Bi4Mg5Dy (space group P-3m1)
functional: r2SCAN, with independent particles
optical constant k of the film at 193 nm: 2.14
film refractive index at 193 nm: 0.76

AlCoFe2 (space group F-43m)
functional: r2SCAN, with independent particles
optical constant k of the film at 193 nm: 1.64
film refractive index at 193 nm: 1.70
film thickness required to reach an optical density of 3 at 193 nm: 66 nm

As8Se3 (space group R-3m)
functional: r2SCAN+D4, with independent particles
optical constant k of the film at 193 nm: 2.18
film refractive index at 193 nm: 0.79

RuCo2 (space group Fd-3m)
functional: r2SCAN, with independent particles
optical constant k of the film at 193 nm: 1.89
film refractive index at 193 nm: 0.88
film thickness required to reach an optical density of 3 at 193 nm: 60 nm

L12 InZr3
functional: r2SCAN+rVV10, with independent particles
optical constant k of the film at 193 nm: 1.85
film refractive index at 193 nm: 2.03

BiAu4Mg5 (space group P4/mmm)
functional: r2SCAN, with independent particles
optical constant k of the film at 193 nm: 1.56
film refractive index at 193 nm: 0.96

AlAu6Mg8 (space group R-3)
functional: r2SCAN, with independent particles
optical constant k of the film at 193 nm: 1.39
film refractive index at 193 nm: 0.77
film thickness required to reach an optical density of 3 at 193 nm: 83 nm

tetradymite (Bi2Te2S)
functional: r2SCAN+rVV10 with the gap of HSE06, with independent particles
optical constant k of the film at 193 nm: 1.32
film refractive index at 193 nm: 0.73

antifluorite dipotassium monoxide (space group Fm-3m)
functional: r2SCAN with the gap of HSE06, with independent particles
optical constant k of the film at 193 nm: 0.01
film refractive index at 193 nm: 1.55

Ga3PSe3 (space group Pmn2_1)
functional: r2SCAN with the gap of HSE06, with independent particles
optical constant k of the film at 193 nm: 2.44
film refractive index at 193 nm: 2.14

Pt3GdSi (space group P4mm)
functional: r2SCAN+rVV10, with independent particles
optical constant k of the film at 193 nm: 1.57
film refractive index at 193 nm: 1.59

LiTb2Bi4 (space group P-4m2)
functional: r2SCAN, with independent particles
optical constant k of the film at 193 nm: 1.99
film refractive index at 193 nm: 1.04

Al2GaN3 (space group Cm)
functional: r2SCAN with the gap of HSE06, with independent particles
optical constant k of the film at 193 nm: 0.25
film refractive index at 193 nm: 2.60

Nd3KTe4 (space group P6_3/mmc)
functional: r2SCAN+rVV10, with independent particles
optical constant k of the film at 193 nm: 1.76
film refractive index at 193 nm: 1.77

TaRuO4 (space group I4_1md)
functional: r2SCAN, with independent particles
optical constant k of the film at 193 nm: 1.41
film refractive index at 193 nm: 2.43
film thickness required to reach an optical density of 3 at 193 nm: 73 nm

Mg2PtGa (space group P63/mmc)
functional: r2SCAN, with independent particles
optical constant k of the film at 193 nm: 1.56
film refractive index at 193 nm: 1.18
film thickness required to reach an optical density of 3 at 193 nm: 71 nm

Al15Au3Cu2La5 (space group I4mm)
functional: r2SCAN, with independent particles
optical constant k of the film at 193 nm: 2.09
film refractive index at 193 nm: 0.88

V2Si2O7 (space group P-1)
functional: r2SCAN+rVV10 with the gap of HSE06, with independent particles
optical constant k of the film at 193 nm: 0.22
film refractive index at 193 nm: 2.02

MoTi (space group Pm-3m)
functional: r2SCAN, with independent particles
optical constant k of the film at 193 nm: 2.68
film refractive index at 193 nm: 0.78
film thickness required to reach an optical density of 3 at 193 nm: 42 nm

InY2Ge2 (space group P4/mbm)
functional: r2SCAN, with independent particles
optical constant k of the film at 193 nm: 2.17
film refractive index at 193 nm: 1.21

Pd5Sc3 (space group Cmmm)
functional: r2SCAN, with independent particles
optical constant k of the film at 193 nm: 2.25
film refractive index at 193 nm: 1.03
film thickness required to reach an optical density of 3 at 193 nm: 50 nm

Fe6Ge2Si (space group P-62m)
functional: r2SCAN, with independent particles
optical constant k of the film at 193 nm: 2.09
film refractive index at 193 nm: 1.86

CuZr6O (space group P-1)
functional: r2SCAN, with independent particles
optical constant k of the film at 193 nm: 1.98
film refractive index at 193 nm: 1.14
film thickness required to reach an optical density of 3 at 193 nm: 56 nm

Mo2Gd5O12 (space group C2/m)
functional: r2SCAN with the gap of HSE06, with independent particles
optical constant k of the film at 193 nm: 0.62
film refractive index at 193 nm: 2.33